DFT results

- rutile TiO2 with 1 Y for Ti and 1 Cl for O in 16 formula units, lowest arrangement found, stress-free, space group Cm, the ideal rutile cell's axes a ≤ b: r2SCAN+rVV10 (remark: this method missed its lab check; the rutile cell can't hold a distortion that may lower it; the cell is polar, so this may be a frozen ferroelectric's response; undoped rutile TiO2 comes out much too soft) soft TO mode frequency for E ∥ a 29 cm⁻¹, b-axis soft-mode frequency 29 cm⁻¹, soft-mode frequency (E ∥ c) 77 cm⁻¹, relative contribution of the soft mode to the lattice dielectric constant along a 0.11, soft-mode dielectric strength normalised to the sum over all polar phonons (E ∥ b) 0.11, fraction of the c-axis ionic permittivity due to the soft mode 0.35
- Na adatom on Au(111): DFT-PBEsol (remark: the same calculation in r2SCAN+rVV10 missed its lab check on metal adatoms) adatom adsorption energy, E_ads = E(slab+atom) − E(slab) − E(atom) -2.447 eV